Formula  Symmetry  Case  Functional  Remark  Result
HfAuCuZn  F-43m  -  OFR2  doubtful: it includes the strain energy of another functional's geometry  E_form -0.3 eV/atom
CaCo2P2  P4/nmm  (100) surface, 15.4 Å film  PBEsol  -  work function 3.9 eV